Simulation summary

Q: What does r2SCAN with spin-orbit coupling give for PbTe in P-6m2?
A: The inversion energy by r2SCAN (negative if inverted) is 0.24 eV.